Simulation summary

LAK run on SnSTe in P21/m (remark: doubtful: it includes the strain energy of another functional's geometry) finished: formation energy from the elements = -0.20 eV per atom
mBEEF run on C50H48N6S2 in P-1 (remark: doubtful: it includes the strain energy of another functional's geometry) finished: formation energy from the elements = -0.01 eV per atom
PET-OMat-S (machine-learned potential) run on Ba8Te3SeH8 in C2/m finished: formation energy from the elements = -1.03 eV per atom
r²SCAN run on PdTe in P63mc finished: formation energy from the elements = -0.16 eV per atom [experimental value: PdTe (P63/mmc): formation enthalpy = -39 kJ/mol (298 K)]